Computed values

## Pt3Ag5 in P4/mmm
LDA results
relative energy vs. the R-3m polymorph: 28.47 meV per atom

## rock-salt zinc(II) selenide
rMS-RPBEl results
remark: doubtful: it includes the strain energy of another functional's geometry
relative energy vs. the R-3m polymorph: 235.9 meV per atom

## HfSTe in P2/m
optB88-vdW results
remark: doubtful: it includes the strain energy of another functional's geometry
relative energy vs. the R-3m polymorph: -3.93 meV per atom

## Fe3Ni in Cmmm
WC results
remark: doubtful: it includes the strain energy of another functional's geometry
relative energy vs. the R-3m polymorph: -4.99 meV per atom

## AgBiTe2 in R-3m, started as P-3m1
r²SCAN results
remark: doubtful
relative energy vs. the R-3m polymorph: -4.57 meV per atom

## MgHf2N in R3m
RPA@r2SCAN results
relative energy vs. the R-3m polymorph: 8.72 meV per atom

## zirconium ditelluride in P63/mmc
r2SCAN+D3(BJ) results
relative energy vs. the R-3m polymorph: 102.7 meV per atom

## TiSe2 in P63/mmc
LDA results
remark: doubtful: it includes the strain energy of another functional's geometry
relative energy vs. the R-3m polymorph: 120.6 meV per atom

## BaIr in Pnma
MACE-MPA-0 (machine-learned potential) results
relative energy vs. the R-3m polymorph: 42.40 meV per atom

## CsVCl6 in F-43m
r2SCAN+SOC results
relative energy vs. the R-3m polymorph: -5.45 meV per atom

## PbMoF6 in Fm-3m
OFR2 results
remark: doubtful: it includes the strain energy of another functional's geometry
relative energy vs. the R-3m polymorph: 22.19 meV per atom

## SrIn in R-3m, starting from the CuPt-type structure
RPA@r2SCAN results
relative energy vs. the R-3m polymorph: 110.1 meV per atom

## palladium(II) selenide in P63/mmc
LDA (VWN) results
remark: doubtful: it includes the strain energy of another functional's geometry
relative energy vs. the R-3m polymorph: -55.04 meV per atom

## nickel ditelluride in P63/mmc
PET-OMat-S (machine-learned potential) results
remark: doubtful: it includes the strain energy of another functional's geometry
relative energy vs. the R-3m polymorph: 90.02 meV per atom

## body-centered cubic phosphorus
LDA results
remark: doubtful: it includes the strain energy of another functional's geometry
relative energy vs. the R-3m polymorph: 545.3 meV per atom

## disodium oxide in P-3m1
GGA-PBEsol results
relative energy vs. the R-3m polymorph: 59.32 meV per atom

## selenium disulfide in P-3m1
PBEsol+D3(BJ) results
relative energy vs. the R-3m polymorph: -12.07 meV per atom